Computed values

Crystal, Case, Theory, Remark, Result
GeH3Cl + SiH4 → GeH4 + SiH3Cl ligand-exchange transition state in the gas phase, reaction path with spin multiplicity 1, ωB97X-D3(BJ), -, imaginary frequency magnitude 327 cm-1; additional inter-reactant Ge–Si bond distance 2.96 angstrom; Mayer bond order of the extra germanium–silicon bond connecting the two reactant fragments 0.20; net charge of the first reactant fragment from Hirshfeld population analysis -0.04 e
transition state of the gas-phase reaction Ru(cymene) + C6H5OH → RuH(OC6H5)(cymene), "triplet path; second reactant: a molecular model of a phenolic hydroxyl; surface modeled: an oxidised carbon mask, or a resist; cymene: p-cymene", ωB97X-D3(BJ), "another of the model's groups binds in the highest saddle, which may lie too low", imaginary frequency magnitude 1038 cm-1; ruthenium–carbon interatomic distance (shorter additional reactant–reactant bond) 2.28 angstrom; bond order (Mayer) of the shorter extra ruthenium–carbon bond joining the two reactants 0.40; Ru–C bond length for the longer additional bond between the two reactants 2.30 angstrom; Mayer bond order of the longer additional Ru-C bond between the two reactants 0.32; net charge of the first reactant fragment from Hirshfeld population analysis 0.25 e
RhCl3 + SiHCl3 → Rh(SiCl3)Cl2 + HCl silylation transition state in the gas phase, reaction path with spin multiplicity 1, ωB97X-D3(BJ), -, imaginary frequency magnitude 540 cm-1; additional inter-reactant Rh–H bond distance 1.54 angstrom; Mayer bond order of the extra rhodium–hydrogen bond connecting the two reactant fragments 0.57; additional inter-reactant Rh–Cl bond distance 2.52 angstrom; Mayer bond order of the extra rhodium–chlorine bond connecting the two reactant fragments 0.42; net charge of the first reactant fragment from Hirshfeld population analysis -0.35 e
transition state for the gas-phase protolysis reaction AlF3 + HBr → AlBrF2 + HF, reaction path with spin multiplicity 1, ωB97X-D3(BJ), -, imaginary frequency magnitude 690 cm-1; net charge of the first reactant fragment from Hirshfeld population analysis -0.15 e
the transition state of the gas-phase abstraction Ti(CH3CH(CH3)O)4 + CH3 → Ti(CH3CH(CH3)O)3(CH3C(CH3)O) + CH4, doublet path, ωB97X-D3(BJ), -, imaginary frequency magnitude 1391 cm-1; net charge of the first reactant fragment from Hirshfeld population analysis 0.03 e; α minus β electron population on the first reactant's atoms 0.45
HfF4 + SiCl(CH3)3 → HfClF3 + SiF(CH3)3 ligand-exchange transition state in the gas phase, reaction path with spin multiplicity 1, ωB97X-D3(BJ), -, imaginary frequency magnitude 156 cm-1; net charge of the first reactant fragment from Hirshfeld population analysis -0.13 e
transition state for gas-phase addition of N2H4 to RuOF4 to form Ru(NH2NH)(OH)F4, reaction path with spin multiplicity 1, ωB97X-D3(BJ), spin-contaminated, imaginary frequency magnitude 175 cm-1; net charge of the first reactant fragment from Hirshfeld population analysis -0.37 e; magnitude of the summed atomic spin populations of the first reactant 0.91
activated complex of the insertion AlF3(g) + SiHCl(g) → Al(SiHClF)F2(g), reaction path with spin multiplicity 1, ωB97X-D3(BJ), -, imaginary frequency magnitude 44 cm-1; net charge of the first reactant fragment from Hirshfeld population analysis -0.37 e